{"compound": "SiCl2 on Si-terminated h-MoSi2(10-11)", "method": "rev-vdW-DF2", "remark": "some starts fell apart, so it may be short-lived", "ΔE_ZPE upon adsorption [eV]": 0.05, "Bader net charge Q_ads [e]": -0.17, "work-function difference between the surface with and without the adsorbate, one adsorbate per 1.07 nm² [eV]": 0.25, "largest harmonic frequency of the adsorbed species [1/cm]": 502}